First-principles data

| Crystal | System | Theory | Remark | Result |
|---|---|---|---|---|
| bare Ru(0001) | reaction HfCp2Cl2 → C10H9Cl2Hf* + H* (by C-H scission; HfCp2Cl2 = dichlorobis(cyclopentadienyl)hafnium) at a full inhibitor layer of aniline (bound by aniline → C6H6N* + ½ H2; 1.9 per nm²), 1.57 nm² cell | r2SCAN+rVV10 | - | reacting C-H distance at the transition state 1.48 Å; reacting H-Ru distance at the transition state 1.65 Å; reacting C-Ru distance at the transition state 2.11 Å |
| clean (110) surface of tungsten | reaction HfCp(NMe2)3 → C11H22HfN3* + H* (by C-H scission; HfCp(NMe2)3 = (cyclopentadienyl)tris(dimethylamido)hafnium) at a full inhibitor layer of benzaldehyde (bound by benzaldehyde → C7H5O* + ½ H2; 2.0 per nm²), less one molecule per cell,, supercell area of 1.48 nm² | r2SCAN+rVV10 | an unconfirmed saddle | reacting C-H distance at the transition state 1.54 Å; reacting H-W distance at the transition state 1.83 Å; reacting C-W distance at the transition state 2.31 Å |
| clean (111) surface of copper | reaction CoCp2 → C10H9Co* + H* (by C-H scission; CoCp2 = bis(cyclopentadienyl)cobalt) at a full inhibitor layer of butanethiol (bound by BuSH → C4H9S* + ½ H2; 6.1 per nm²), less one molecule per cell,, supercell area of 1.48 nm² | r2SCAN+rVV10 | - | reacting C-H distance at the transition state 1.69 Å; reacting H-Cu distance at the transition state 1.58 Å; reacting C-Cu distance at the transition state 2.05 Å |
| clean (0001) surface of cobalt | reaction Ru(EtCp)2 → C14H17Ru* + H* (by C-H scission; Ru(EtCp)2 = bis(ethylcyclopentadienyl)ruthenium) at a full inhibitor layer of aniline (bound by aniline → C6H6N* + ½ H2; 2.0 per nm²), supercell area of 1.47 nm² | r2SCAN+rVV10 | the inhibitors move aside, over an unknown barrier | reacting C-H distance at the transition state 1.57 Å; reacting H-Co distance at the transition state 1.57 Å; reacting C-Co distance at the transition state 2.01 Å |
| bare Mo(110) | reaction Mo(NMe2)4 → C8H23MoN4* + H* (by C-H scission; Mo(NMe2)4 = tetrakis(dimethylamido)molybdenum) at a full inhibitor layer of aniline (bound by aniline → C6H6N* + ½ H2; 2.6 per nm²), 1.54 nm² cell | r2SCAN+rVV10 | an unconfirmed saddle; the inhibitors move aside, over an unknown barrier | reacting C-H distance at the transition state 1.76 Å; reacting H-Mo distance at the transition state 2.36 Å; reacting C-Mo distance at the transition state 3.09 Å |